Calculated properties

Within DFT-r2SCAN, P on Si's site next to Si on Hf's site in HfSiO4 (I41/amd) (charge -1) (remark: such values missed their lab check, which had only other elements) is found to have an initial-state Hf 4f binding-energy shift from the perfect crystal (one atom 2.8 Å from the defect's centre) of -0.39 eV, an initial-state Hf 4f binding-energy shift from the perfect crystal (one atom 3.7 Å from the defect's centre) of -0.79 eV and an initial-state Hf 4f binding-energy shift from the perfect crystal (one atom 4.2 Å from the defect's centre) of -0.06 eV.

Within DFT-r2SCAN, the Cu_{i}–Sc_{Hf} pair in monoclinic HfO2 (in the q = -2 charge state) (remark: such values missed their lab check, which had only other elements) is found to have an initial-state Hf 4f binding-energy shift from the perfect crystal (one atom 3.1 Å from the defect's centre) of -0.78 eV, an initial-state Hf 4f binding-energy shift from the perfect crystal (one atom 3.3 Å from the defect's centre) of -0.30 eV, an initial-state Hf 4f binding-energy shift from the perfect crystal (one atom 3.6 Å from the defect's centre) of -0.85 eV, an initial-state Hf 4f binding-energy shift from the perfect crystal (one atom 4.0 Å from the defect's centre) of -0.59 eV, an initial-state Hf 4f binding-energy shift from the perfect crystal (one atom 5.6 Å from the defect's centre) of -0.59 eV and an initial-state Hf 4f binding-energy shift from the perfect crystal (one atom 5.9 Å from the defect's centre) of -0.57 eV.